Crystal & Case & Functional & Remark & In 3d core-level shift (CLS) from the mean In binding energy in the pristine film [eV] \\
\hline
amorphous InGaZnO4 (cooled at 3 K/ps) & In atom (with a share of the trapped electrons; neighbours O at 2.09, 2.13, 2.16, 2.23 and 2.38 Å; nearest metal In at 2.88 Å; 2.01 Å from the defect) at an O vacancy (charge 0; the missing O was bonded to 3 In; nearest metals In at 1.9 Å, In at 2.0 Å, In at 2.1 Å, Zn at 2.9 Å and Ga at 3.4 Å) & HSE06 ΔSCF on r2SCAN geometries & not checked against measurements; a learned potential made the glass & -0.43 \\